Ni2MnGa in C2/m was studied in r²SCAN, where its net spin moment equals 1.15 μ_B/atom. Experimentally, Ni2MnGa (Fm-3m) has a saturation moment per atom of 1.04 μB.
triclinic MgO3V in P-1 was studied in r²SCAN, where its net spin moment equals 0.00 μ_B/atom.
tetragonal AlLi2Re in P4/nmm was studied in r²SCAN, where its net spin moment equals 0.00 μ_B/atom.
Within r²SCAN, rhombohedral Li7N5Zr2 in R3m is found to have a net spin moment of 0.00 μ_B/atom.